- tetragonal CuHfSiAs [P4/nmm]: rev-vdW-DF2 density 9.01 g/cm³, energy above competing phases 2 meV/atom, states at Fermi level 0.17 per eV per atom
- rhombohedral FeCuO3 [R-3]: r2SCAN+U density 5.70 g/cm³, energy above competing phases 32 meV/atom
- MgHg4Te5 [I-4]: r2SCAN density 6.94 g/cm³, energy above competing phases 10 meV/atom, cohesive energy 1.85 eV/atom
- trigonal RhAgK2Cl6 [P-3m1]: r2SCAN+rVV10 density 3.17 g/cm³, energy above competing phases 29 meV/atom, cohesive energy 3.29 eV/atom
- olivine-type TmNaGeO4: r2SCAN density 5.83 g/cm³, energy above competing phases -33 meV/atom
- monoclinic Ba3Ge2Sb4 [P21/c]: r2SCAN+rVV10 density 5.29 g/cm³, energy above competing phases 60 meV/atom, cohesive energy 3.69 eV/atom
- rhombohedral CdMgTeSe [R3m]: r2SCAN density 4.62 g/cm³, energy above competing phases 65 meV/atom, cohesive energy 2.85 eV/atom
- orthorhombic Rh2Nd3Ge2 [Pbcm]: r2SCAN density 8.42 g/cm³, energy above competing phases 4 meV/atom, states at Fermi level 0.65 per eV per atom
- cubic Au3Tm3Sb4 [I-43d]: HSE06 density 11.19 g/cm³, energy above competing phases -57 meV/atom
- orthorhombic Ba3ScCO3F7 [Cmcm]: r2SCAN density 4.68 g/cm³, energy above competing phases -1 meV/atom, cohesive energy 5.82 eV/atom
- ScNbNi2Sn2 [I-42d]: r2SCAN+rVV10 density 7.56 g/cm³, energy above competing phases -117 meV/atom, cohesive energy 5.23 eV/atom
- SrAg2SiTe4 [I222]: r2SCAN density 5.63 g/cm³, energy above competing phases 22 meV/atom, cohesive energy 3.23 eV/atom
- MoP [P-6m2]: r2SCAN density 7.31 g/cm³, energy above competing phases -114 meV/atom, cohesive energy 5.22 eV/atom, states at Fermi level 0.37 per eV per atom; vs observed: density = 7.34 g/cm³ (hexagonal, 298 K)
- tetragonal BeCaO2 [I-42d]: r2SCAN density 3.33 g/cm³, energy above competing phases 187 meV/atom, cohesive energy 5.80 eV/atom
- ThNiSi2 [Cmcm]: r2SCAN density 8.32 g/cm³, energy above competing phases -45 meV/atom, cohesive energy 5.83 eV/atom, states at Fermi level 0.38 per eV per atom
- tetragonal PtLaBa2 [P4/nmm]: vdW-DF3-opt2 density 5.90 g/cm³, energy above competing phases 29 meV/atom, states at Fermi level 1.24 per eV per atom